Calculated properties

With TASK, we obtain for interstitial O near the a-Al2O3/a-SiO2 interface (in SiO2 (amorphous), d = 0.7 Å from interface 2, bonded neighbours 1 Al + 1 Si and 1 Al + 1 Si in charge states +1 and -2, respectively) (remark: one site in one model; the defect moves or rebonds away from this site; its depth differs with its charge; the same calculation in HSE06 missed its lab check) a transition level above valence band of amorphous Al2O3 (0/-1) of 0.92 eV and a transition level above valence band of amorphous Al2O3 (-1/-2) of 1.35 eV.